{"compound": "amorphous phase of In-Ga-Zn-O with 2:1:2 cation stoichiometry", "system": "Zn atom (bonded to 4 O; 3.98 Å from the defect) at an O vacancy holding one H (charge +1; as H on metal; the missing O was bonded to 1 In, 1 Ga and 2 Zn; nearest metals Zn at 2.0 Å, Zn at 2.0 Å, Ga at 2.2 Å, In at 2.9 Å and Zn at 3.1 Å)", "method": "DFT-r2SCAN", "remark": "such values missed their lab check; a learned potential made the glass; includes a lasting rearrangement of the glass", "⁶⁷Zn quadrupolar coupling constant C_Q [MHz]": -16.5, "quadrupolar asymmetry": 0.22}
{"compound": "amorphous InGaZnO4 (cooled at 3 K/ps)", "system": "Zn atom (bonded to 5 O at 1.99 to 2.20 Å), defect-free, quenched sample 1", "method": "HSE06 on r2SCAN geometries", "remark": "such values missed their lab check; a learned potential made the glass", "⁶⁷Zn quadrupolar coupling constant C_Q [MHz]": -12.6}
{"compound": "amorphous phase of In-Ga-Zn-O with 1:1:2 cation stoichiometry", "system": "Zn atom (bonded to 4 O; 3.95 Å from the defect) at interstitial H (charge +1; as a hydroxyl; nearest metals Zn at 2.6 Å, In at 2.6 Å, In at 2.8 Å, Zn at 2.8 Å and Ga at 3.0 Å)", "method": "HSE06 on r2SCAN geometries", "remark": "such values missed their lab check; a learned potential made the glass", "⁶⁷Zn quadrupolar coupling constant C_Q [MHz]": -9.3}
{"compound": "amorphous phase of In-Ga-Zn-O with 1:3:2 cation stoichiometry", "system": "Zn atom (bonded to 5 O; 2.90 Å from the defect) at an O vacancy holding one H (charge +1; as H on metal; the missing O was bonded to 1 In and 3 Ga; nearest metals Ga at 1.6 Å, Ga at 2.3 Å, In at 2.4 Å, Ga at 2.5 Å and Ga at 3.1 Å)", "method": "LAK on r2SCAN geometries", "remark": "such values missed their lab check; a learned potential made the glass", "⁶⁷Zn quadrupolar coupling constant C_Q [MHz]": -18.6}
{"compound": "amorphous In-Zn-O with In:Zn = 1:3", "system": "Zn atom (bonded to 5 O; 3.77 Å from the defect) at an O vacancy (charge 0; the missing O was bonded to 2 In and 2 Zn; nearest metals Zn at 1.6 Å, Zn at 1.8 Å, In at 1.9 Å, In at 2.8 Å and Zn at 2.9 Å)", "method": "LAK on r2SCAN geometries", "remark": "such values missed their lab check; a learned potential made the glass", "⁶⁷Zn quadrupolar coupling constant C_Q [MHz]": 15.3}
{"compound": "amorphous In-Ga-Zn oxide (In:Ga:Zn = 3:1:1)", "system": "Zn atom (bonded to 4 O; 2.71 Å from the defect) at an O vacancy (charge +2; the missing O was bonded to 2 In and 2 Zn; nearest metals Zn at 2.2 Å, In at 2.4 Å, In at 2.5 Å, Zn at 2.7 Å and Ga at 3.4 Å)", "method": "HSE06 on r2SCAN geometries", "remark": "such values missed their lab check; a learned potential made the glass", "⁶⁷Zn quadrupolar coupling constant C_Q [MHz]": 27.7}
{"compound": "amorphous phase of In-Ga-Zn-O with 3:1:2 cation stoichiometry", "system": "Zn atom (bonded to 4 O; 3.55 Å from the defect) at an O vacancy (charge 0; the missing O was bonded to 2 In and 1 Ga; nearest metals In at 1.5 Å, In at 1.6 Å, Ga at 2.9 Å, Ga at 3.1 Å and In at 3.4 Å)", "method": "LAK on r2SCAN geometries", "remark": "such values missed their lab check; a learned potential made the glass; it may ionize in a larger cell; includes a lasting rearrangement of the glass; the sign means little, as η is near 1", "⁶⁷Zn quadrupolar coupling constant C_Q [MHz]": -16.7}
{"compound": "amorphous Ga-Zn oxide (Ga:Zn = 1:5)", "system": "Zn atom (bonded to 3 O and 1 H; to 4 O without the defect; 1.76 Å from the defect) at interstitial H (charge -1; as H on metal; nearest metals Zn at 1.7 Å, Zn at 1.8 Å, Zn at 2.6 Å, Zn at 3.3 Å and Zn at 3.3 Å)", "method": "HSE06 on r2SCAN geometries", "remark": "such values missed their lab check; a learned potential made the glass; usually not the lowest form at this charge", "⁶⁷Zn quadrupolar coupling constant C_Q [MHz]": -23.1}
{"compound": "amorphous In-Zn oxide (In:Zn = 1:5)", "system": "Zn atom (bonded to 4 O; 3.67 Å from the defect) at an O vacancy holding one H (charge +1; as H on metal; the missing O was bonded to 3 In; nearest metals In at 2.1 Å, In at 2.2 Å, In at 2.9 Å, In at 3.5 Å and Zn at 3.6 Å)", "method": "LAK on r2SCAN geometries", "remark": "such values missed their lab check; a learned potential made the glass", "⁶⁷Zn quadrupolar coupling constant C_Q [MHz]": 24.0}
{"compound": "amorphous In-Zn oxide (In:Zn = 1:1)", "system": "Zn atom (bonded to 5 O; 3.86 Å from the defect) at interstitial H (charge -1; as H on metal; nearest metals Zn at 1.7 Å, Zn at 1.8 Å, In at 2.2 Å, Zn at 3.3 Å and Zn at 3.3 Å)", "method": "LAK on r2SCAN geometries", "remark": "such values missed their lab check; a learned potential made the glass; usually not the lowest form at this charge; includes a lasting rearrangement of the glass", "⁶⁷Zn quadrupolar coupling constant C_Q [MHz]": -18.3}
{"compound": "amorphous In-Ga-Zn oxide (In:Ga:Zn = 1:3:6)", "system": "Zn atom (bonded to 4 O at 1.94 to 2.09 Å), defect-free, quenched sample 2", "method": "LAK on r2SCAN geometries", "remark": "such values missed their lab check; a learned potential made the glass", "⁶⁷Zn quadrupolar coupling constant C_Q [MHz]": 38.3}
{"compound": "amorphous phase of In-Ga-Zn-O with 1:4:1 cation stoichiometry", "system": "Zn atom (bonded to 4 O; 2.91 Å from the defect) at an O vacancy holding one H (charge -1; as H on metal; the missing O was bonded to 1 In and 2 Ga; nearest metals Ga at 1.5 Å, In at 1.6 Å, Ga at 2.3 Å, Ga at 3.3 Å and Zn at 3.6 Å)", "method": "HSE06 on r2SCAN geometries", "remark": "such values missed their lab check; a learned potential made the glass; metals trap two of the electrons, and in HSE06 such forms are almost never as stable as charge +1", "⁶⁷Zn quadrupolar coupling constant C_Q [MHz]": -23.1}
{"compound": "amorphous phase of In-Ga-Zn-O with 4:2:3 cation stoichiometry", "system": "Zn atom (neighbours O at 1.94, 1.96, 1.97 and 1.99 Å; nearest metal In at 3.07 Å; 2.01 Å from the defect) at an O vacancy (charge +2; the missing O was bonded to 1 Ga and 2 Zn; nearest metals Zn at 2.0 Å, Ga at 2.1 Å, Zn at 2.3 Å, In at 3.5 Å and Ga at 3.6 Å)", "method": "LAK on r2SCAN geometries", "remark": "such values missed their lab check; a learned potential made the glass", "⁶⁷Zn quadrupolar coupling constant C_Q [MHz]": 17.8, "quadrupolar asymmetry": 0.40}
{"compound": "amorphous Ga-Zn-O with Ga:Zn = 2:1", "system": "Zn atom (bonded to 4 O at 1.89 to 2.06 Å), pristine structure from quench run 2", "method": "r2SCAN with semicore states", "remark": "such values missed their lab check; a learned potential made the glass", "⁶⁷Zn quadrupolar coupling constant C_Q [MHz]": 23.2}
{"compound": "amorphous phase of In-Ga-Zn-O with 2:3:1 cation stoichiometry", "system": "Zn atom (bonded to 4 O; 3.99 Å from the defect) at interstitial H (charge +1; as a hydroxyl; nearest metals In at 2.7 Å, In at 2.8 Å, In at 2.9 Å, In at 2.9 Å and In at 3.0 Å)", "method": "HSE06 on r2SCAN geometries", "remark": "such values missed their lab check; a learned potential made the glass", "⁶⁷Zn quadrupolar coupling constant C_Q [MHz]": 29.4}
{"compound": "amorphous phase of In-Ga-Zn-O with 5:1:3 cation stoichiometry", "system": "Zn atom (bonded to 4 O; 3.78 Å from the defect) at an O vacancy (charge +2; the missing O was bonded to 2 In and 1 Zn; nearest metals Zn at 2.2 Å, In at 2.3 Å, In at 2.7 Å, Zn at 3.2 Å and In at 3.3 Å)", "method": "HSE06 on r2SCAN geometries", "remark": "such values missed their lab check; a learned potential made the glass", "⁶⁷Zn quadrupolar coupling constant C_Q [MHz]": 21.2}